Simulation summary

(2×1) Si(100) with H on every dimer atom, one each, etch step (*Si)2(*SiH)SiH + H2O(g) + H2O(g) → (*Si)2(*SiH)Si(OH) + H2(g) + H2O(g) (H2O replacing H, with a second H2O as the proton's relay), in-plane supercell area: 1.18 nm2
functional: ωB97M-V//r2SCAN+rVV10 with a CCSD(T) cluster correction
remark: not checked against measurements
co-adsorption energy of both molecules before reaction (negative if bound): -0.65 eV
ΔE (separated reactants → separated products): -0.52 eV
reaction energy before product desorption, relative to the separated reactants: -1.02 eV
E_des of both gaseous products: 0.50 eV

α-cristobalite SiO2 cut along the (101) plane and hydroxylated to 4.9 Q³ Si–OH groups per nm², etch step (*O)3SiBr + HF(g) + H2O(g) → (*O)3SiF + HBr(g) + H2O(g) (HF replacing Br, with H2O as the proton's relay), lateral cell size: 1.63 nm²
functional: HSE06-D3(BJ)//r2SCAN+rVV10
remark: not checked against measurements
co-adsorption energy of the two reactant molecules (negative if bound): -1.32 eV
ΔE_rxn with reactants and products at infinite separation: -0.43 eV
energy of the adsorbed products relative to the separated reactants: -1.27 eV
energy required to desorb both gaseous products: 0.84 eV